{"compound": "La3Hf2ScGa6", "space_group": "Cmmm", "method": "vdW-DF2", "density of states within about 0.4 eV of the Fermi energy [states/eV per atom]": 0.871}